At the SevenNet-l3i5 (machine-learned potential) level, Ba2NaAuO4 (space group P4/mmm) shows an atomic volume of 17.6 Å³ per atom.

At the DFT-r2SCAN level, Mo3W2Ru (space group P4/mmm) shows an atomic volume of 15.5 Å³ per atom.